Simulation summary

Compound; Symmetry; Case; Functional; Remark; Result
gaseous CrH⁻; -; quintet, anion of: chromium monohydride; r2SCAN-D4//ωB97X-D3(BJ); a ground state's spin is unsure; electronic energy of the septet relative to the quintet -0.05 eV
polar-oriented Al0.25Ga0.75N with Si3N4 overlayers; -; "N atom (bonded to 3 Si at 1.74 to 1.78 Å; 2.4 Å from the defect's centre; 5.7 Å into the amorphous Si3N4 from the interface at the metal face (0001) of Al0.25Ga0.75N) at interstitial H (charge -1; 4.9 Å into the amorphous Si3N4 from the interface at the metal face (0001) of Al0.25Ga0.75N) in a stack"; HSE06 ΔSCF; "atoms' shifts narrowly missed their lab check; one small model of the interface"; core-level N 1s binding-energy shift (relative to the same atom without the defect) -1.07 eV
amorphous SiO2 with 4.1 OH per nm²; -; "Si atom (in SiH; bonded to H, and to 3 O of the surface) of the adsorbed product of the step O-H* + (O)2SiHCl* → (O)3SiH* + HCl (earlier: SiHCl3 binds at O-H and loses Cl as HCl, then the grafted group loses Cl as HCl to another O-H), coverage 0.69 per nm²"; r2SCAN+rVV10; "one small patch, and a learned potential made the glass; the surface is metastable, as it has a lower form; the product may have lower forms"; "bond length Si-H 1.46 Å; shortest bond length Si-O (to the surface) 1.65 Å; longest bond length Si-O (to the surface) 1.66 Å; height above the adsorbate-free surface's top heavy atom -0.3 Å"
an isolated pair of neutral P and Ar atoms; -; lowest electronic state found, relative to the separate atoms; scalar-relativistic LDA; not checked against measurements; "interaction energy (0.45 Å apart) 896.3 eV; interaction energy (0.5 Å apart) 668.0 eV; interaction energy (0.6 Å apart) 400.0 eV; interaction energy (0.7 Å apart) 259.9 eV; interaction energy (0.8 Å apart) 177.8 eV; interaction energy (0.9 Å apart) 121.6 eV"
gaseous WOBr3; -; name: tribromooxotungsten; ωB97M-V//ωB97X-D3(BJ); not checked against measurements; "vertical ionization energy 8.32 eV; adiabatic ionization energy 7.96 eV; vertical electron affinity 2.34 eV; adiabatic electron affinity 2.70 eV; anion vertical detachment energy 2.98 eV"
B2 NiAl; Pm-3m; Nb on Ni's site; PBEsol; not checked against measurements; "relaxation volume 11.6 Å³; slope of the formation energy with tensile biaxial strain in the (001) plane -87 meV/%; slope of the formation energy with tensile strain under uniaxial stress along [100] -26 meV/%"
bare Mo(110) slab; -; "Cl atom (in Cl3Ta; bonded to Ta, and to 2 Mo of the surface) of reacted TaCl5 (split into Cl3Ta (on Mo) and 2 × Cl (on Mo)), 0.89 nm⁻² coverage"; PBEsol ΔSCF on r2SCAN+rVV10 geometries; "not checked against measurements; other products may be lower"; core-level Cl 2p3/2 binding-energy shift (relative to Cl bonded to Ta in gaseous TaCl5, the mean over its unlike such atoms, after adding the adsorbate-free surface's work function) -1.69 eV
bare amorphous InGaZnO4; -; N atom (bonded to 2 C and Zr, and to Ga of the surface) of intact adsorbed Zr(NMe2)4, coverage 0.86 per nm²; r2SCAN+rVV10; "one small patch, and a learned potential made the glass; partly dissociated, with a bond stretched by over 18%"; "shortest bond length N-C 1.47 Å; longest bond length N-C 1.48 Å; bond length N-Zr 2.32 Å; bond length N-Ga (to the surface) 2.04 Å; height above the adsorbate-free surface's top heavy atom 0.0 Å"
the reaction SiI4* → SiI3* + I* on Si-terminated C54-TiSi2(111); -; -; RPBE//rev-vdW-DF2; not checked against measurements; reaction energy (each species adsorbed separately) -1.01 eV
otherwise H-terminated 4H-SiC(000-1) with bilayer steps; -; "reaction H2O(g) → OH* + H* (dissociative adsorption; OH goes to the Si atom and H to the C atom) at an atom of a step's edge and a top atom bonded to it (bare Si and bare C), 2.62 nm² surface cell"; rev-vdW-DF2//r2SCAN+rVV10; r2SCAN+rVV10 missed its lab check on barriers; "activation barrier (from the adsorbed state) 0.10 eV; transition-state energy (relative to the separated reactants) -0.72 eV; reverse barrier 2.89 eV"
the gas-phase dissociative electron attachment e⁻ + SnCl(NH2)2 → SnCl(NH2) + NH2⁻; -; -; CCSD(T)//ωB97X-D3(BJ); not checked against measurements; thermochemical threshold energy at 0 K 0.43 eV
bare W(110); -; tricarbonyl(1,3-cyclohexadiene)ruthenium adsorbed, 1.13 nm² cell; rev-vdW-DF2//r2SCAN+rVV10; this method missed its lab check on desorption; molecular adsorption energy (negative if bound) -5.04 eV
free-standing brookite TiO2 nanosheet with (001) faces and 6 cation layers; -; indices for (a, b, c) = (9.2, 5.4, 5.1) Å, 5 HF(ads) per 50 Å² on each side; r2SCAN+rVV10; not checked against measurements; "mean bond length of O bound to 3 cations (at the surface) 1.96 Å; mean Bader charge of O bound to 3 cations (at the surface) -1.17 e; mean bond length of OH bound to 2 cations (at the surface) 1.99 Å; mean Bader charge of OH bound to 2 cations (at the surface) -0.58 e; mean Bader charge of H2O bound to no cations (at the surface) 0.07 e; mean bond length of H2O bound to 1 cation (at the surface) 2.00 Å"
INT2 for Si–O bond cleavage in Si(OH)F2-OSiH3 (SiO2 cluster model) by aqueous HF2⁻; -; "4 further explicit waters, etchant at 1 mol/L, associative path; at this point: adduct"; ωB97M-V/SMD//B3LYP-D4; -; "Si-O Wiberg bond order (bond to the leaving group) 0.49; intrinsic atomic orbital charge on the central Si 1.95 e; intrinsic atomic orbital charge on the leaving O -0.98 e"
w-aluminium nitride; -; O substitutional on N neighboring an O substitutional on N, ground-state structure at each charge state q; DD-r2SCAN; not checked against measurements; "transition level above valence band (0/-2) 6.09 eV; pressure coefficient of the transition level's height above the valence band (0/-2) 16 meV/GPa; pressure coefficient of the transition level's depth below the conduction band (0/-2) 28 meV/GPa"
an O vacancy in amorphous In-Ga-Zn oxide (In:Ga:Zn = 2:1:3); -; mean over 4 sites with 3 In + 1 Zn around the O site; HSE06; "a learned potential made the glass; probably too shallow; leaves out levels buried in the valence band; some of its traps are shallow in r2SCAN, and may ionise in a larger cell"; filled Kohn-Sham defect level relative to the conduction band minimum (charge 0) -0.72 eV